O_i in a supercell of m-HfO2(010) between TiN(001) electrode slabs with an added 7.5 O per nm², electrode outer plane, interface 1, 9.4×10¹³/cm² by DFT-r2SCAN (remark: one site in one model; the defect moves or rebonds away from this site) => distance from the O atom to its nearest bonded neighbour, Ti 1.98 angstrom, Bader charge of the O atom -1.29 e